monoclinic Ag$_{2}$CdGeS$_{2}$Te$_{2}$ [#5]
functional: r²SCAN
formation energy: -0.3 eV/atom